First-principles data

Task: estimate the ωB97M-V//r2SCAN+rVV10 result for HCl on alpha-cristobalite SiO<sub>2</sub>(101) bearing 4.9 surface F per nm² (molecular adsorption, coverage 0.61 nm⁻²) (remark: not checked against measurements).
Answer: adsorption energy E<sub>ads</sub> (negative = exothermic) -0.22 eV